{"compound": "Ti2CS MAX phase", "system": "Hf-on-Ti substitution (Hf_Ti), 1 in 16", "method": "r2SCAN", "density of states within about 0.4 eV of the Fermi energy [states/eV per atom]": 0.303}
{"compound": "zirconium titanium hydride ZrTi2H3", "space_group": "Ama2, orthorhombic", "method": "PBEsol", "density of states within about 0.4 eV of the Fermi energy [states/eV per atom]": 0.650}
{"compound": "Ge2SiC", "space_group": "P3m1, trigonal", "system": "Sb-on-Ge substitution (Sb_Ge) (3-fold site), 1 in 18", "method": "PBE", "density of states within about 0.4 eV of the Fermi energy [states/eV per atom]": 0.175}
{"compound": "3R-NbS2", "system": "Cl-on-S substitution (Cl_S) (site 1 of 2), 7.14% Cl", "method": "PBE", "remark": "doubtful", "density of states within about 0.4 eV of the Fermi energy [states/eV per atom]": 0.627}
{"compound": "scandium indium aluminum arsenide ScInAlAs3", "space_group": "P3m1, trigonal", "method": "PBE", "density of states within about 0.4 eV of the Fermi energy [states/eV per atom]": 0.320}
{"compound": "intermetallic IrCo2Ni", "space_group": "P3m1, trigonal", "system": "Li-on-Ni substitution (Li_Ni), 11.1% Li", "method": "PBE", "density of states within about 0.4 eV of the Fermi energy [states/eV per atom]": 1.199, "spin polarisation near the Fermi level [%]": -27.95, "total spin moment per cell [μB]": 37.62, "highest spin moment of any atom [μB]": 1.744}
{"compound": "tungsten molybdenum silicide WMoSi4", "space_group": "Cmme, orthorhombic", "method": "PBE", "density of states within about 0.4 eV of the Fermi energy [states/eV per atom]": 0.120}
{"compound": "yttrium ruthenium silicide YRu2Si2", "space_group": "I4/mmm, tetragonal", "system": "Hf-on-Y substitution (Hf_Y), 1 in 5", "method": "r2SCAN+SOC", "density of states within about 0.4 eV of the Fermi energy [states/eV per atom]": 0.424}
{"compound": "Nb2CN", "space_group": "P-3m1, trigonal", "system": "neutral N monovacancy (V_N), under +2% of biaxial strain in the (0001) plane, 36-atom cell", "method": "PBEsol", "density of states within about 0.4 eV of the Fermi energy [states/eV per atom]": 0.428}
{"compound": "hafnium tantalum carbide HfTa3C4", "space_group": "R-3m, rhombohedral", "system": "under +3% of biaxial strain in the (111) plane", "method": "r2SCAN", "density of states within about 0.4 eV of the Fermi energy [states/eV per atom]": 0.316}
{"compound": "cubic NbC", "method": "PBE", "density of states within about 0.4 eV of the Fermi energy [states/eV per atom]": 0.356}
{"compound": "WGeSi", "space_group": "Cm, monoclinic", "system": "Al-on-Ge substitution (Al_Ge) (site 2 of 5), 1 in 15", "method": "PBE", "density of states within about 0.4 eV of the Fermi energy [states/eV per atom]": 0.215}
{"compound": "V2W2MoC3N2", "space_group": "Cm, monoclinic", "system": "S-on-C substitution (S_C) (next to 2 Mo, 1 V and 3 W), 11.1% S", "method": "r2SCAN+rVV10", "density of states within about 0.4 eV of the Fermi energy [states/eV per atom]": 0.186}
{"compound": "TiHfCN", "space_group": "R3m, rhombohedral", "system": "neutral Hf monovacancy (V_Hf), 28-atom cell", "method": "PW91", "density of states within about 0.4 eV of the Fermi energy [states/eV per atom]": 0.197}
{"compound": "cubic Laves phase HfZn2", "system": "Cu-on-Zn substitution (Cu_Zn), 25% Cu", "method": "r2SCAN", "density of states within about 0.4 eV of the Fermi energy [states/eV per atom]": 0.938}
{"compound": "Mg6P2SbAs", "space_group": "C2/m, monoclinic", "method": "LDA", "density of states within about 0.4 eV of the Fermi energy [states/eV per atom]": 0.125}
{"compound": "TiMo3CN3", "space_group": "P3m1, trigonal", "system": "B-on-N substitution (B_N) (site 2 of 6), 5.56% B", "method": "r2SCAN", "density of states within about 0.4 eV of the Fermi energy [states/eV per atom]": 0.408}
{"compound": "HfW3O8", "space_group": "P1", "method": "PBE", "density of states within about 0.4 eV of the Fermi energy [states/eV per atom]": 0.418}
{"compound": "Cr3Si-type Mo3Os", "system": "Co-on-Os substitution (Co_Os), 1 in 8", "method": "r2SCAN", "density of states within about 0.4 eV of the Fermi energy [states/eV per atom]": 0.931, "spin polarisation near the Fermi level [%]": -1.46, "total spin moment per cell [μB]": 2.484, "highest spin moment of any atom [μB]": 1.736}
{"compound": "intermetallic MgAg", "space_group": "P3m1, trigonal", "system": "neutral Mg monovacancy (V_Mg) (site 2 of 6), 48-atom cell", "method": "PBEsol", "remark": "doubtful", "density of states within about 0.4 eV of the Fermi energy [states/eV per atom]": 0.296}
{"compound": "TlTi5Se8", "space_group": "C2/m", "system": "neutral Tl interstitial, 28-atom cell", "method": "GFN1-xTB (tight binding)", "remark": "doubtful: it relaxed to a cell whose proportions differ from the given one's by over 8%", "density of states within about 0.4 eV of the Fermi energy [states/eV per atom]": 1.742}
{"compound": "MnZn", "space_group": "Pm-3m", "system": "neutral Mn-on-Zn antisite, 32-atom cell", "method": "PBEsol", "density of states within about 0.4 eV of the Fermi energy [states/eV per atom]": 0.694, "spin polarisation near the Fermi level [%]": -16.87, "total spin moment per cell [μB]": 45.89, "highest spin moment of any atom [μB]": 2.828}
{"compound": "MnFe3Ni2", "space_group": "P4/mmm", "system": "Cu substituting for Ni, 25% Cu", "method": "PBE", "remark": "doubtful", "density of states within about 0.4 eV of the Fermi energy [states/eV per atom]": 0.946, "spin polarisation near the Fermi level [%]": -14.53, "total spin moment per cell [μB]": 12.38, "highest spin moment of any atom [μB]": 2.635}
{"compound": "intermetallic W2Co3Mo3", "space_group": "C2, monoclinic", "method": "PBEsol", "density of states within about 0.4 eV of the Fermi energy [states/eV per atom]": 1.150}
{"compound": "Ti3CN2", "space_group": "P-1", "system": "F substituting for N (site 3 of 3), 1 in 12", "method": "PBEsol", "density of states within about 0.4 eV of the Fermi energy [states/eV per atom]": 0.350}
{"compound": "FeCo8Se3S5", "space_group": "I4mm, tetragonal", "method": "PBE", "density of states within about 0.4 eV of the Fermi energy [states/eV per atom]": 0.500}
{"compound": "intermetallic CoAl6", "space_group": "I4/mmm, tetragonal", "system": "Mn-on-Co substitution (Mn_Co), 1 in 5", "method": "LDA", "density of states within about 0.4 eV of the Fermi energy [states/eV per atom]": 0.470}
{"compound": "In2GaAs2Sb", "space_group": "P3m1, trigonal", "system": "neutral Sb monovacancy (V_Sb), 24-atom cell", "method": "PBE", "density of states within about 0.4 eV of the Fermi energy [states/eV per atom]": 0.185}
{"compound": "intermetallic AgAl6", "space_group": "C2/m, monoclinic", "system": "Pb-on-Al substitution (Pb_Al) (next to 2 Ag and 10 Al), 16.7% Pb", "method": "PBEsol", "density of states within about 0.4 eV of the Fermi energy [states/eV per atom]": 0.395}
{"compound": "ruthenium palladium nickel silicide Ru4PdNi3Si4", "space_group": "Pm, monoclinic", "system": "neutral Pd-on-Si antisite defect (Pd_Si) (next to 2 Ni, 2 Pd and 5 Ru), 24-atom cell", "method": "PBEsol", "density of states within about 0.4 eV of the Fermi energy [states/eV per atom]": 0.818}
{"compound": "intermetallic Mo2CuNiAl8", "space_group": "P4/mmm, tetragonal", "system": "neutral Cu-on-Mo antisite defect (Cu_Mo) (next to 8 Al and 2 Cu), 24-atom cell", "method": "LDA", "density of states within about 0.4 eV of the Fermi energy [states/eV per atom]": 0.346}
{"compound": "Hf2ZrC3", "space_group": "P-3m1", "system": "Cl substituting for C (next to 3 Hf and 3 Zr), 1 in 12", "method": "PBEsol", "density of states within about 0.4 eV of the Fermi energy [states/eV per atom]": 0.187}